DFT results

Task: estimate the HSE06 hybrid DFT result for a boron dopant on an arsenic site in zincblende GaAs in F-43m, No. 216 (ground-state configuration in each charge state) (remark: it may have changed its form).
Answer: formation enthalpy change of the defect in charge state 0 with uniaxial loading along [110] to -1% strain, preferred orientation -142 meV

Task: estimate the HSE06 hybrid DFT result for a cobalt dopant on a boron site in c-BAs (ground-state configuration in each charge state) (remark: it may have changed its form; not checked against measurements).
Answer: formation enthalpy change of the defect in charge state 0 with uniaxial loading along [110] to -1% strain, preferred orientation 7 meV